Simulation summary

Q: What does MS-PBEl give for SnGeSb2Te5 (R3m) (remark: doubtful: it includes the strain energy of another functional's geometry)?
A: The ΔH_f is -0.11 eV atom⁻¹.